Task: estimate the r²SCAN result for monoclinic GaSi3C3N (Pm).
Answer: elastic modulus c46 -0.9 GPa

Q: What does r²SCAN give for Mg3Zr2NbN6 (C2/m)?
A: The elastic modulus c44 is 126 GPa, the elastic modulus c55 is 166 GPa, the elastic modulus c66 is 161 GPa, the elastic modulus c15 is -2.8 GPa, the elastic modulus c25 is 14.7 GPa and the elastic modulus c35 is 38.3 GPa.

Q: What does r²SCAN give for rhombohedral magnesium hexafluorosilicate (MgSiF6) (R-3)?
A: The elastic modulus c15 is -8.4 GPa.

Q: What does r²SCAN give for LiEuTiO4 (Pbcm)?
A: The elastic modulus c44 is 83.6 GPa, the elastic modulus c55 is 67.9 GPa and the elastic modulus c66 is 84.5 GPa.

Task: estimate the r²SCAN result for tetragonal Y2Pt3InSi4 (P-4m2).
Answer: elastic modulus c11 200 GPa, elastic modulus c12 92.9 GPa, elastic modulus c13 129 GPa, elastic modulus c33 198 GPa, elastic modulus c44 55.7 GPa and elastic modulus c66 49.7 GPa

Task: estimate the r²SCAN+U result for monoclinic LaV(PO4)2 (C2).
Answer: elastic modulus c44 63.1 GPa, elastic modulus c55 49.7 GPa, elastic modulus c66 43.7 GPa, elastic modulus c15 -17.4 GPa, elastic modulus c25 -16.6 GPa and elastic modulus c35 -5.0 GPa

Q: What does r²SCAN+U give for monoclinic NiCo2SiO4 (Cm)?
A: The elastic modulus c46 is -21.6 GPa.

Task: estimate the r²SCAN result for protoamphibole Mg7Si8O22F2.
Answer: elastic modulus c44 41.3 GPa, elastic modulus c55 71.2 GPa and elastic modulus c66 40.1 GPa

Task: estimate the r²SCAN result for PdCu2Au2Zn2 (C2/m).
Answer: elastic modulus c44 57.9 GPa, elastic modulus c55 34.5 GPa, elastic modulus c66 53.1 GPa, elastic modulus c15 -9.2 GPa, elastic modulus c25 1.0 GPa and elastic modulus c35 2.1 GPa

Task: estimate the r²SCAN result for monoclinic CuMgGe2O6 (C2/c) (remark: elastically unstable).
Answer: elastic modulus c46 37.5 GPa

Task: estimate the r²SCAN+rVV10 result for perovskite BaZrS3 (Pnma).
Answer: elastic modulus c44 36.5 GPa, elastic modulus c55 45.0 GPa and elastic modulus c66 38.9 GPa

Task: estimate the r²SCAN+rVV10 result for triclinic C12H8CuN5S2 (P-1).
Answer: elastic modulus c45 -1.1 GPa, elastic modulus c46 -0.1 GPa and elastic modulus c56 1.8 GPa

Task: estimate the r²SCAN result for Ca4Al6O13 (I-43m).
Answer: elastic modulus c11 141 GPa, elastic modulus c12 80.9 GPa and elastic modulus c44 39.4 GPa

Task: estimate the r²SCAN result for monoclinic Zr5TiIr6 (C2/m).
Answer: elastic modulus c46 -0.7 GPa

Task: estimate the r²SCAN result for rhombohedral Ti2InN (R-3m).
Answer: elastic modulus c11 253 GPa, elastic modulus c12 51.1 GPa, elastic modulus c13 109 GPa, elastic modulus c33 258 GPa, elastic modulus c44 79.6 GPa and elastic modulus c14 23.2 GPa

Q: What does r²SCAN give for monoclinic Ba2(TeO2)(TeO3) (Pm)?
A: The elastic modulus c11 is 84.0 GPa, the elastic modulus c12 is 41.8 GPa, the elastic modulus c13 is 24.2 GPa, the elastic modulus c22 is 87.7 GPa, the elastic modulus c23 is 23.4 GPa and the elastic modulus c33 is 65.4 GPa.

Q: What does r²SCAN give for orthorhombic dysprosium(III) sulfide (Dy2S3) (Pnma)?
A: The elastic modulus c11 is 162 GPa, the elastic modulus c12 is 51.3 GPa, the elastic modulus c13 is 67.3 GPa, the elastic modulus c22 is 169 GPa, the elastic modulus c23 is 53.1 GPa and the elastic modulus c33 is 113 GPa.

Q: What does r²SCAN give for Sc6Ge2SeS3 (C2/m)?
A: The elastic modulus c44 is 82.3 GPa, the elastic modulus c55 is 54.0 GPa, the elastic modulus c66 is 52.5 GPa, the elastic modulus c15 is 13.3 GPa, the elastic modulus c25 is -7.8 GPa and the elastic modulus c35 is -6.4 GPa.

Task: estimate the r²SCAN+rVV10 result for Ba2InGaN (P21/m).
Answer: elastic modulus c46 -0.7 GPa

Task: estimate the r²SCAN+U result for MnF3 (C2/c).
Answer: elastic modulus c44 33.7 GPa, elastic modulus c55 45.3 GPa, elastic modulus c66 11.6 GPa, elastic modulus c15 15.1 GPa, elastic modulus c25 -18.4 GPa and elastic modulus c35 6.5 GPa

Task: estimate the r²SCAN+rVV10 result for CrTeSe (P21/m).
Answer: elastic modulus c11 74.4 GPa, elastic modulus c12 35.1 GPa, elastic modulus c13 24.8 GPa, elastic modulus c22 93.6 GPa, elastic modulus c23 29.4 GPa and elastic modulus c33 47.2 GPa

Task: estimate the r²SCAN result for trigonal calcium metaniobate (CaNb2O6) (P-31m).
Answer: elastic modulus c11 269 GPa, elastic modulus c12 142 GPa, elastic modulus c13 58.7 GPa, elastic modulus c33 109 GPa, elastic modulus c44 44.0 GPa and elastic modulus c15 14.6 GPa

Task: estimate the r²SCAN+rVV10 result for monoclinic SrY5Te6 (C2/m).
Answer: elastic modulus c11 100 GPa, elastic modulus c12 34.3 GPa, elastic modulus c13 51.9 GPa, elastic modulus c22 101 GPa, elastic modulus c23 54.3 GPa and elastic modulus c33 80.2 GPa

Task: estimate the r²SCAN+rVV10 result for triclinic C10H16CdN2O4S4 (P-1).
Answer: elastic modulus c24 -2.8 GPa, elastic modulus c25 0.9 GPa, elastic modulus c26 -1.8 GPa, elastic modulus c34 -3.6 GPa, elastic modulus c35 -2.3 GPa and elastic modulus c36 1.7 GPa

Q: What does r²SCAN+rVV10 give for monoclinic RbInS2 (C2/c)?
A: The elastic modulus c11 is 43.3 GPa, the elastic modulus c12 is 23.0 GPa, the elastic modulus c13 is 20.7 GPa, the elastic modulus c22 is 43.2 GPa, the elastic modulus c23 is 20.6 GPa and the elastic modulus c33 is 50.3 GPa.

Q: What does r²SCAN give for tetragonal CuGa3P2Se2 (P-4m2)?
A: The elastic modulus c11 is 146 GPa, the elastic modulus c12 is 31.2 GPa, the elastic modulus c13 is 58.9 GPa, the elastic modulus c33 is 116 GPa, the elastic modulus c44 is 53.4 GPa and the elastic modulus c66 is 29.0 GPa.

Q: What does r²SCAN give for tetragonal Ca5Au4Ga (P4/mmm)?
A: The elastic modulus c11 is 82.3 GPa, the elastic modulus c12 is 37.7 GPa, the elastic modulus c13 is 39.3 GPa, the elastic modulus c33 is 76.6 GPa, the elastic modulus c44 is 27.8 GPa and the elastic modulus c66 is 28.2 GPa.

Q: What does r²SCAN+U give for SrMn3O(PO4)3 (P21/m)?
A: The elastic modulus c46 is -2.7 GPa.

Task: estimate the r²SCAN result for hexagonal CaIn2P2 (P63/mmc).
Answer: elastic modulus c11 119 GPa, elastic modulus c12 31.7 GPa, elastic modulus c13 30.9 GPa, elastic modulus c33 115 GPa and elastic modulus c44 34.6 GPa

Q: What does r²SCAN give for orthorhombic Sc4CuC2 (Cmcm)?
A: The elastic modulus c11 is 200 GPa, the elastic modulus c12 is 74.4 GPa, the elastic modulus c13 is 62.1 GPa, the elastic modulus c22 is 169 GPa, the elastic modulus c23 is 74.0 GPa and the elastic modulus c33 is 183 GPa.

Q: What does r²SCAN give for orthorhombic Y3Ge7 (Cmmm)?
A: The elastic modulus c44 is 43.4 GPa, the elastic modulus c55 is 62.5 GPa and the elastic modulus c66 is 46.6 GPa.

Task: estimate the r²SCAN result for CaAu(SeO3)2 (C2/c).
Answer: elastic modulus c44 26.2 GPa, elastic modulus c55 17.9 GPa, elastic modulus c66 10.8 GPa, elastic modulus c15 4.3 GPa, elastic modulus c25 -10.2 GPa and elastic modulus c35 -6.6 GPa